Simulation summary

At the optB86b-vdW on r2SCAN geometries level, Be diffusion via vacancies in NbN (space group P-6m2) (occupying the N lattice site, associated with a missing N atom) (remark: not checked against measurements) shows a solute–vacancy binding enthalpy at 0 K (positive when the pair is bound) of 0.42 eV.